Calculated properties

Mg₂NiIr₃Sn₄ (#115) / r²SCAN / formation energy: -0.11 eV per atom
V12Sn3Bi (Pmmm) / r²SCAN / formation energy: -0.06 eV per atom
Cs₂Pu₂HfSe₆ (#12) / r²SCAN+rVV10 / formation energy: -1.75 eV per atom
NaBaPuCl₆ (#163) / r²SCAN+U / formation energy: -2.49 eV per atom
BaSr2As (R3m) / r²SCAN+rVV10 / formation energy: -0.79 eV per atom
GeTeCl₂ (#52) / r²SCAN+rVV10 / formation energy: -0.70 eV per atom
Y2Rh2Sn3 (C2/m) / r²SCAN / formation energy: -0.78 eV per atom
C₉H₆O₂ (#2) / r²SCAN+rVV10 / formation energy: -0.12 eV per atom
Cs₂Pt₃US₆ (#69) / r²SCAN+rVV10 / formation energy: -1.17 eV per atom
CoPd₇ (#225) / r²SCAN / formation energy: -0.01 eV per atom
Ni₃Zn₂Ga (#123) / r²SCAN / formation energy: -0.30 eV per atom
CaLaBi (#139) / r²SCAN+rVV10 / formation energy: -0.91 eV per atom
Hf₃ZnIn₂ (#123) / r²SCAN / formation energy: -0.23 eV per atom
vanadium diselenide (VSe₂) (#11) / r²SCAN+rVV10 / formation energy: -0.84 eV per atom
Y2InC (P63/mmc) / r²SCAN / formation energy: -0.53 eV per atom
SrAgGa (#194) / r²SCAN / formation energy: -0.36 eV per atom
BaNpO2(PO4)·H2O (P21/c) / r²SCAN+U / formation energy: -2.66 eV per atom
TiNi14Cu (P4/mmm) / r²SCAN / formation energy: -0.07 eV per atom
Na₃Tl₃IrO₈ (#166) / r²SCAN / formation energy: -1.16 eV per atom
C₃H₁₂Ag₂Br₂N₆S₃ (#13) / r²SCAN+rVV10 / formation energy: -0.30 eV per atom
Cs₂H₂F (#12) / r²SCAN+rVV10 / formation energy: -1.23 eV per atom
Sc₂PdAg (#225) / r²SCAN / formation energy: -0.57 eV per atom
MgAu₄Zn₂Ga (#166) / r²SCAN / formation energy: -0.28 eV per atom
Pd₂AuGa (#123) / r²SCAN / formation energy: -0.43 eV per atom